Calculations on Ni2ScB2C (I4/mmm, no. 139) with DFT-LDA (remark: doubtful: it includes the strain energy of another functional's geometry) yield a ΔE_f of -0.54 eV atom⁻¹.

With r2SCAN+rVV10, we obtain for NaNiO2 (Pmmn) (remark: doubtful: a missing or small moment may come from starting with too little spin, or none) a ΔE_f of -1.38 eV atom⁻¹.

With r2SCAN meta-GGA, we obtain for Ac2La4O8IBr (I4/mmm) a ΔE_f of -3.55 eV atom⁻¹.

Calculations on Ga4In2PAs5 (P3m1, no. 156) with MACE-MPA-0 (machine-learned potential) yield a ΔE_f of -0.30 eV atom⁻¹.

With SevenNet-l3i5 (machine-learned potential), we obtain for Ti2Hf2Se5Te3 (Pm, no. 6) (remark: doubtful: it includes the strain energy of another functional's geometry) a ΔE_f of -1.05 eV atom⁻¹.

Calculations on orthorhombic SnTi3 with r2SCAN+D3(BJ) yield a ΔE_f of -0.36 eV atom⁻¹.

Calculations on Al2Cu3Au2 (C2/m, no. 12) with DFT (PBEsol) yield a ΔE_f of -0.23 eV atom⁻¹.

Calculations on Mg2La8SrBa (I4/mmm, no. 139) with r2SCAN meta-GGA yield a ΔE_f of 0.02 eV atom⁻¹.

Calculations on In3Al2PSb4 (R3m) with PBEsol+D3 (remark: doubtful: it includes the strain energy of another functional's geometry) yield a ΔE_f of -0.10 eV atom⁻¹.

Calculations on W2MoGe2Si4 (I4mm) with rev-vdW-DF2 (remark: doubtful: it includes the strain energy of another functional's geometry) yield a ΔE_f of -0.12 eV atom⁻¹.

Calculations on GaRh2BaAs (I4mm, no. 107) with r2SCAN+SOC (remark: doubtful: it includes the strain energy of another functional's geometry) yield a ΔE_f of -0.88 eV atom⁻¹.

With PET-OMat-S (machine-learned potential), we obtain for GeSi13 (Cm, no. 8) a ΔE_f of 0.00 eV atom⁻¹.

Calculations on Zn3Ir2Ca3 (Cmcm, no. 63) with r2SCAN meta-GGA yield a ΔE_f of -0.42 eV atom⁻¹.

Calculations on Rh2IrS8 (P-1, no. 2) with PET-MAD-S 1.6 (machine-learned potential) yield a ΔE_f of -0.52 eV atom⁻¹.

Calculations on CrSr2BaF8 (P-1, no. 2) with r2SCAN meta-GGA yield a ΔE_f of -3.80 eV atom⁻¹.

With MACE-MPA-0 (machine-learned potential), we obtain for Ni2PtTe3S3 (R3, no. 146) (remark: doubtful: it includes the strain energy of another functional's geometry) a ΔE_f of -0.22 eV atom⁻¹.

With SevenNet-l3i5+D3(BJ) (machine-learned potential), we obtain for AuAgCs2Cl2F4 (Fmmm, no. 69) a ΔE_f of -1.61 eV atom⁻¹.

Calculations on Cu8Pt6CoFe (P-1, no. 2) with DFT (PBEsol) yield a ΔE_f of -0.07 eV atom⁻¹.

With HSE06 hybrid DFT, we obtain for AgCu3Li4Sr4O8 (Pm, no. 6) a ΔE_f of -1.74 eV atom⁻¹.

With DFT (PBEsol), we obtain for LaCu2InO4 (P-3m1) a ΔE_f of -1.65 eV atom⁻¹.

With PET-OMat-S (machine-learned potential), we obtain for MnGeSe4 (P2/m, no. 10) (remark: doubtful: it includes the strain energy of another functional's geometry) a ΔE_f of -0.33 eV atom⁻¹.

Calculations on Pd2RbCs3H4 (Amm2, no. 38) with DFT-LDA yield a ΔE_f of -0.31 eV atom⁻¹.

With DFT (PBEsol), we obtain for Ga2IrLa5 (Pbam, no. 55) a ΔE_f of -0.51 eV atom⁻¹.

Calculations on Sn4ZnCo2 (R-3m, no. 166) with r2SCAN+rVV10 yield a ΔE_f of 0.00 eV atom⁻¹.